Calculated properties

Formula  Space group  System  Theory  Result
In6NP4As  P3m1  neutral P vacancy (site 1 of 4), 36-atom cell  DFT-r2SCAN  theoretical gap between filled and empty levels 0.000 eV
Lu3TaO7  C2221  lead at the lutetium position (7-fold site), 1 in 12  DD-RSH-CAM  theoretical gap between filled and empty levels 2.345 eV; net spin moment of the cell 1 μB; largest spin moment on one atom 0.268 μB